{"formula": "gas-phase protolysis Rh(EtCp)(cod) + HI → Rh(cod)I + EtCpH", "case": "EtCpH: 1-ethylcyclopentadiene, cod: 1,5-cyclooctadiene", "xc": "transition-state theory with Eckart tunneling on ωB97M-V//ωB97X-D3(BJ)", "remark": "this method missed its lab check on rates", "log10 of the fraction of collisions leading to reaction at 100 °C (high-pressure limit)": -10.9, "log10 of the fraction of collisions leading to reaction at 200 °C (high-pressure limit)": -9.5, "log10 of the fraction of collisions leading to reaction at 300 °C (high-pressure limit)": -8.6, "log10 of the fraction of collisions leading to reaction at 400 °C (high-pressure limit)": -8.0}
{"formula": "splitting of surface-bound Si₃H₈ into adsorbed SiH₃SiHSiH₃ and one hydrogen adatom on the silicon-terminated (112) face of tetragonal WSi₂ precovered with 6.4 bromine atoms per square nanometer", "case": "simulation cell of 1.24 nm² in the surface plane", "xc": "harmonic transition-state theory on optB88-vdW//rev-vdW-DF2", "remark": "the same calculation in rev-vdW-DF2 missed its lab check on clean surfaces' barriers; the surface itself rearranges; the layer has a lower arrangement that the search missed; the layer rearranges into a higher form than its reference, and a lower one may exist", "log10 k_fwd (s⁻¹) at 200 °C": -0.4, "log10 k_fwd (s⁻¹) at 300 °C": 1.6, "log10 k_fwd (s⁻¹) at 400 °C": 3.0}
{"formula": "H loss from adsorbed HCHO to give HCO* and H* on Ru(0001) after preadsorption of 1.9 C5H5 per nm²", "case": "simulation cell of 1.59 nm² in the surface plane", "xc": "harmonic transition-state theory on r²SCAN+rVV10//rev-vdW-DF2", "remark": "the same calculation in rev-vdW-DF2 missed its lab check on clean surfaces' barriers; may be too fast, as any rise to the separated fragments isn't counted; a reactant or product has no intact minimum", "log10 k_fwd (s⁻¹) at 200 °C": 11.0, "log10 k_fwd (s⁻¹) at 300 °C": 11.4, "log10 k_fwd (s⁻¹) at 400 °C": 11.6}
{"formula": "H₂O(ads) → OH(ads) + H(ads) on Rh(111) at a CH₂CHCH₂ precoverage of 3.0 nm⁻²", "case": "simulation cell of 1.01 nm² in the surface plane", "xc": "optB88-vdW//rev-vdW-DF2", "remark": "the same calculation in rev-vdW-DF2 missed its lab check on clean surfaces' barriers", "barrier height from the adsorbed reactant to the transition state [eV]": 0.76, "reverse Ea relative to isolated adsorbed products [eV]": 0.80, "transition-state energy referenced to the vapor-phase reactant [eV]": 0.38}
{"formula": "crystalline silicon (Fd-3m) with 7.7×10²⁰ cm⁻³ of magnesium impurities occupying 1.56% of the lattice sites", "case": "without spin-orbit coupling, periodic arrangement of neutral dopant atoms, undoped bulk r2SCAN cell dimensions", "xc": "HSE06 on r²SCAN geometries", "remark": "not checked against measurements; its carriers are neither clearly free nor bound; the valence band edge is ill-defined", "computed centre of gravity of the minority-spin impurity band in the band gap above the top of the valence band [eV]": 0.61, "computed onset of the impurity band in the gap (minority spin, VBM set to zero) [eV]": 0.43, "computed energy from the top of the valence band to the top of the minority-spin impurity band within the bandgap [eV]": 0.73, "in-gap impurity band (IB) occupancy for minority spin [%]": 0.0, "Mg character of the minority-spin in-gap impurity band [%]": 6, "weight of the minority-spin in-gap impurity band on the neighbors of Mg [%]": 38}
{"formula": "F at a subsurface interstitial site of Al-terminated RuAl(100)", "case": "F coverage 5.6 atoms/nm² (4 per cell), most weakly bound atom at its most stable site 2.15–4.3 Å below the surface, the rest staying adsorbed", "xc": "RPBE on rescaled rev-vdW-DF2 geometries", "remark": "the same calculation in rev-vdW-DF2 missed its lab check on pure metals; reference state: has an imaginary mode, so a lower structure may lie near", "energy difference ΔE with respect to F at the surface adsorption site [eV]": 5.20}
{"formula": "single magnesium adatom on the clean (100) surface of germanium with a p(2×2) buckled-dimer reconstruction", "case": "adsorption only, no surface reaction", "xc": "rev-vdW-DF2", "remark": "the same calculation in r2SCAN+rVV10 missed its lab check", "adatom adsorption energy vs. free atom, sign chosen so that positive means bound [eV]": 1.51}
{"formula": "SiO₂(101) (α-cristobalite, 4.9 single silanols/nm²)", "case": "band of the C-C stretch of CH bonded to two C and Ru (mixed with the bend of CH bonded to two C and Ru; the higher in wavenumber of 2 such; 2 modes per cell) at the reacting site before the step O-Ru(C5H5)(CO)2* + H2O → O-Ru(OH)(CO)2* + CpH (earlier: RuCpEt(CO)2 binds at O-H and loses Et as C2H6), lateral cell size 1.6 nm²", "xc": "r²SCAN+rVV10", "remark": "such values missed their lab check in r2SCAN+rVV10", "intensity-weighted average harmonic wavenumber [1/cm]": 1377, "harmonic wavenumber with deuterium substituted for hydrogen [1/cm]": 1336}
{"formula": "(111)-oriented diamond with hydrogen termination (one H per topmost C)", "case": "band of the rock of CH3 bonded to Si (the lower in wavenumber of 2 such; 2 modes per cell) at the reacting site after the step C-H* + SiMe3(NMe2) → C-SiMe3* + HNMe2, lateral cell size 0.9 nm²", "xc": "r²SCAN+rVV10", "remark": "the product may have lower forms", "share of the assigned vibration in the band [%]": 80}
{"formula": "vapor-phase conversion of SiHF₃ and BH₃ into SiH₂F₂ and BH₂F by exchange of ligands", "xc": "ωB97X-D3(BJ)", "bond length r(Si–F) (reactant 1, reacting bond) [Å]": 1.58, "Mayer bond order in reactant 1 of the Si–F bond involved in the reaction": 1.16, "q(Si) (Hirshfeld, reactant 1) [e]": 0.61, "separation between the B and H atoms of the second reactant's reacting bond [Å]": 1.20, "Mayer bond index for the B-H bond that reacts in the second reactant": 0.98, "Hirshfeld charge at the B center of the second reactant [e]": 0.18}
{"formula": "cubic CdTe", "case": "F substitutional on Te (FTe), total magnetic moment 1 μB for q = 0 and 0 μB for q = -1", "xc": "DD-r²SCAN", "remark": "one charge is never the lowest (negative U); it has rearranged away from the named sites", "(0/-) CTL above the VBM [eV]": 1.04, "(0/-) CTL below the CBM [eV]": 0.76}
{"formula": "hydroxylated monoclinic HfO2(-111), with 2.3 terminal OH and 2.3 bridging OH per nm²", "case": "C atom (bonded to 3 H and C; one of 3 alike) of intact adsorbed (2,4-dimethylpentadienyl)(ethylcyclopentadienyl)ruthenium, coverage 0.76 per nm²", "xc": "PBEsol ΔSCF on r²SCAN+rVV10 geometries", "remark": "not checked against measurements", "core-level C 1s binding-energy shift (relative to C bonded to 3 H and C in gaseous Ru(EtCp)(dmpd), C-C 1.50 Å) [eV]": -0.32}
{"formula": "hexagonal GaN", "case": "pair made of a Sc substitutional on Ga and a N self-interstitial (Sc_Ga–Nᵢ), charge +2, spin 1/2, about Cs symmetry, nucleus: Sc with 6 N at 2.02 to 2.40 Å, part of the defect, 2.36 Å from the atom with the most spin", "xc": "hybrid DFT (HSE06)", "remark": "transition-metal guests' couplings missed their lab check", "Fermi contact hyperfine coupling of ⁴⁵Sc [MHz]": -15.3, "b(⁴⁵Sc) (where A∥ = a + 2b) [MHz]": 1.35}
{"formula": "N on O's site near the interface of amorphous SiO2 on amorphous InGaZnO4", "case": "0.3 Å into the amorphous SiO2 from interface 1, at a site bonded to 1 In + 1 Si + 1 Zn", "xc": "DFT (r2SCAN)", "remark": "one site in one model; shallow levels aren't counted; includes a wider rearrangement of the stack; a more oxidized form may be more stable; its depth differs with its charge", "lowest-formation-energy charge state with the Fermi level at the valence band edge of amorphous InGaZnO₄ [e]": 5, "thermodynamically stable charge state for EF at the a-InGaZnO₄ CBM [e]": -1}
{"formula": "rutile TiO2", "sg": "P42/mnm", "case": "vacancy of O, net spin 0 μB at charge +2 and 1 μB at charge +1", "xc": "hybrid DFT (HSE06)", "remark": "depends on the cell's size", "(2+/+) CTL above the VBM [eV]": 3.05, "(2+/+) CTL below the CBM [eV]": 0.37}
{"formula": "Pt(111) (clean surface)", "case": "ordered monolayer of the alcohol C8H18O (R-OH → RO* + ½ H2, R = octyl), molecules packed at 4.28 per nm², 2 to a cell", "xc": "BEEF-vdW on rev-vdW-DF2 geometries", "remark": "not checked against measurements", "reaction energy per molecule relative to the uncoated surface and gas-phase molecules (negative = favorable) [eV]": 0.22, "work function of the surface without the monolayer [eV]": 5.92}
{"formula": "vapor-phase conversion of SiBr₄ and BCl₃ into SiBr₃Cl and BBrCl₂ by exchange of ligands", "xc": "ωB97M-V//ωB97X-D3(BJ)", "remark": "not checked against measurements", "298 K activation enthalpy for the singlet channel measured from the separated-reactant asymptote [kJ mol⁻¹]": 139.1}
{"formula": "wurtzite AlN", "case": "Sr substitutional on Al (SrAl), charge 0, spin 1/2, about Cs symmetry, nucleus: Al with 4 N at 1.86 to 1.93 Å, 1.93 Å from the atom with the most spin", "xc": "DD-PBE0 on HSE06 geometries", "remark": "the isotropic part lacks core polarization", "²⁷Al isotropic hyperfine coupling constant [MHz]": -19.3, "²⁷Al anisotropic hyperfine constant b (A∥ = a + 2b) [MHz]": 0.80}
{"formula": "adsorbate-free Mo (110) facet", "case": "N atom (bonded to C and Mo, and to Mo of the surface; one of 2 alike) of intact adsorbed Mo(NtBu)2(NMe2)2, surface coverage 0.65 nm⁻²", "xc": "RPBE ΔSCF on r²SCAN+rVV10 geometries", "remark": "not checked against measurements; at best metastable, as a reacted form is lower", "core-level N 1s binding-energy shift (relative to N bonded to C and Mo in gaseous Mo(NtBu)2(NMe2)2, after adding the adsorbate-free surface's work function) [eV]": -0.71}
{"formula": "amorphous form of In₂O₃", "case": "O atom (bonded to 4 In at 2.22 to 2.32 Å), melt-quench model no. 5, without defects", "xc": "DFT (r2SCAN)", "remark": "such values missed their lab check; a learned potential made the glass; the sign means little, as η is near 1", "¹⁷O NMR quadrupolar coupling parameter C_Q [MHz]": 2.15, "ηQ": 0.90}
{"formula": "4H-SiC", "sg": "P6₃mc", "case": "pair made of a Cl substitutional on C and a P substitutional on Si (ClC–PSi), 4H polytype, charge state +2, point group Cs", "xc": "DFT (r2SCAN)", "⟨d(P–C)⟩ over 3 C neighbors of the defect P [Å]": 1.806, "net μ_spin [μB]": 0}
{"formula": "bare (111)-oriented Ir", "case": "band of the antisymmetric C-H stretch of CH3 bonded to Ir (2 modes per cell) at the reacting site after the step Pt(MeCp)Me3 → Pt(MeCp)Me2* + Me*, lateral cell size 1.0 nm²", "xc": "r²SCAN+rVV10", "remark": "other bonds also changed, which the equation doesn't show; the product may have lower forms", "mean bond distance of the stretching bonds [Å]": 1.093, "bond-parallel Cartesian force constant k∥ between the two bonded atoms [eV/Å²]": 29.9}
{"formula": "gas-phase abstraction from ScBr₃ by CH₃ to form ScBr₂ and CH₃Br", "xc": "CCSD(T)//ωB97X-D3(BJ)", "remark": "the same calculation in ωB97M-V missed its lab check on activation energies; the saddle lies below the separated products; its basis overbinds saddles with such heavy atoms, so the barrier is probably too low", "Δ‡H at 298 K (doublet PES, referenced to separated reactants) [kJ mol⁻¹]": 81.9}
{"formula": "atomic S on the Si-terminated hexagonal MoSi2(10-11) surface", "case": "1.4 S atoms per nm², energetically preferred site", "xc": "rev-vdW-DF2", "z(S) − z(top atoms of clean surface) [Å]": 0.98, "S–Si nearest-neighbour distance [Å]": 2.24, "S–Mo nearest-neighbour distance [Å]": 2.52, "S Bader charge [e]": -1.07}